DFT-PBEsol run on ordered AlP0.125As0.75Sb0.125 (space group R3m, rhombohedral) (remark: doubtful) finished: static k value = 12
AM05 run on ordered MgSi0.5Ge0.5Bi2 (space group I-4, tetragonal) (remark: without LO-TO splitting) finished: highest Γ-point phonon frequency = 294 cm-1
HSE12s run on Au1 Cu1 Zn4 (space group P4/mmm, tetragonal) finished: calculated E_gap = 0.0 eV
LDA (VWN) run on Fe2 Nb1 Ni1 (space group P4/mmm, tetragonal), pressure: 2.5 GPa finished: density of states within about 0.2 eV of the Fermi energy = 0.923 states/eV per atom, average Fermi velocity = 2.914 10⁵ m/s, spin polarisation of the electronic states near the Fermi level = -37.15 %, maximum atom-resolved spin moment = 1.430 μB
TASK run on ordered Na0.5Li0.5AuF4 (space group C2/m, monoclinic) (remark: doubtful) finished: me* = 1.78 m₀
SevenNet-l3i5 (machine-learned potential) run on ordered Mg0.75Hg0.25S (space group Cmmm, orthorhombic), +1.8% shear deformation between [100] and [010] (remark: without LO-TO splitting) finished: highest Γ-point phonon frequency = 273 cm-1
DFT-r2SCAN run on ordered In0.75Al0.25P0.75Sb0.25 (space group Pmm2, orthorhombic), at the lattice parameters of In3AlAs3Sb (remark: without LO-TO splitting) finished: highest Γ-point phonon frequency = 343 cm-1
MACE-MPA-0 (machine-learned potential) run on V2IrCu (space group P4/mmm) finished: formation energy per atom = -0.2 eV per atom